First-principles data

Ga5NiLu (space group P4/mmm), biaxial ε∥ = +3%, (001) plane
functional: r²SCAN+SOC
mean density of states in a window of roughly ±0.2 eV centred on EF: 0.354 states/eV per atom
ΔE vs. the undeformed cell: 15.10 meV atom⁻¹
direction-averaged in-plane stress σip (positive for tension): 4.725 GPa